DFT results

Compound  System  Method  Surface energy [J/m2]
tetragonal diiron boride  (001) surface plane  r2SCAN meta-GGA  2.80